DFT results

crystal; system; theory; remark; segregation energy from a substitutional site in bulk Ru (negative if bound) [eV]
Mo at the (10-13)[1-210] symmetric tilt grain boundary in hcp Ru; substituting for Ru 3.6 Å from the boundary plane, one solute atom per 0.67 nm²; r2SCAN; this method missed its lab check; -0.04